Computed values

Within r2SCAN meta-GGA, RaAl2As2O7 (R32) is found to have an electron band mass of 1.80 m_e.
C2H6MgO6 (P21/c) was studied in r2SCAN+rVV10, where its electron band mass equals 4.60 m_e.
SbNS2Cl6 (Immm) was studied in r2SCAN+rVV10, where its electron band mass equals 0.62 m_e.
Fr2TaOCl5 (I4mm) was studied in r2SCAN+rVV10, where its electron band mass equals 1.90 m_e.
Rb2Hg(CO3)2 (C2/m) was studied in r2SCAN meta-GGA, where its electron band mass equals 0.82 m_e.
Within r2SCAN+rVV10, C18H14BrN (P1) is found to have an electron band mass of 8.50 m_e.
strontium metaphosphate (SrP2O6) (P-1) was studied in r2SCAN meta-GGA, where its electron band mass equals 0.53 m_e.
Within r2SCAN+U+rVV10, CsHg2MnCl8 (P-1) is found to have an electron band mass of 6.60 m_e.
Within r2SCAN+rVV10, LiGaPaBr6 (P-31c) is found to have an electron band mass of 24.00 m_e.
Fr4CoO4 (C2/m) was studied in r2SCAN+U+rVV10, where its electron band mass equals 45.00 m_e.
FrSnP (P63mc) was studied in r2SCAN+rVV10, where its electron band mass equals 0.18 m_e.
Ba2Zn7F18 (P-1) was studied in r2SCAN meta-GGA, where its electron band mass equals 0.50 m_e.
Within r2SCAN meta-GGA, Ca2CeHfP4 (P2/m) is found to have an electron band mass of 0.32 m_e.
Cs3LaNb2O8 (P-3m1) was studied in r2SCAN meta-GGA, where its electron band mass equals 1.10 m_e.
C10H22N4O8 (P1) was studied in r2SCAN+rVV10, where its electron band mass equals 3.60 m_e.
Rb2LiNp2Se6 (C2/m) was studied in r2SCAN+rVV10, where its electron band mass equals 3.50 m_e.
Na3Sc2InO6 (C2/m) was studied in r2SCAN meta-GGA, where its electron band mass equals 0.50 m_e.
Within r2SCAN+rVV10, C6H11N3O6 (P-1) is found to have an electron band mass of 9.50 m_e.
AgCuZnSnTe4 (I-4) was studied in HSE06 with spin–orbit coupling, where its electron band mass equals 0.17 m_e.
Within r2SCAN+rVV10, Na2TmSbSe4 (P2/m) is found to have an electron band mass of 0.30 m_e.
YCuZrS4 (Imma) was studied in r2SCAN meta-GGA, where its electron band mass equals 0.25 m_e.
AgBi2SbS5 (Cmc21) was studied in r2SCAN+rVV10, where its electron band mass equals 0.30 m_e.
Within r2SCAN+rVV10, Rb3ErAc2Se6 (C2/m) is found to have an electron band mass of 0.56 m_e.
CdHCl (P2_1/c) was studied in r2SCAN meta-GGA, where its electron band mass equals 0.36 m_e.
Within r2SCAN+U+rVV10, KTiSnCl6 (C2/c) is found to have an electron band mass of 17.00 m_e.
Within r2SCAN+rVV10, Sb2PoSe2 (R3m) is found to have an electron band mass of 0.23 m_e.
Ba2UNpS6 (P2_1/c) was studied in r2SCAN+rVV10, where its electron band mass equals 1.10 m_e.
KTl2SbCl6 (R3) was studied in r2SCAN+rVV10, where its electron band mass equals 1.40 m_e.
InAl2N3 (Cc) was studied in r2SCAN meta-GGA, where its electron band mass equals 0.26 m_e.
Within r2SCAN meta-GGA, Mg2CdIO6 (R3) is found to have an electron band mass of 1.10 m_e.
Na4HgI4 (I4/m) was studied in r2SCAN+rVV10, where its electron band mass equals 1.30 m_e.
Within r2SCAN meta-GGA, calcium carbonate (CaCO3) (Ama2) is found to have an electron band mass of 2.00 m_e.